DFT results

We ran SCAN+rVV10 on Ni7Cu2 in P-62m, hexagonal and found that its magnetic moment per atom is 0.53 μ_B/atom.

We ran DFT-r2SCAN on Mn4Co5 in I4/mmm (+3.6% uniaxial strain along [100], other dimensions held) and found that its electronic DOS in a window of about ±0.2 eV centered on the Fermi energy is 0.400 states/eV per atom, its degree of spin polarisation around EF is -26.62 %, its highest spin moment of any atom is 3.587 μB, its energy relative to the unstrained structure is 9.469 meV/atom and its uniaxial stress (tension positive) is 6.678 GPa.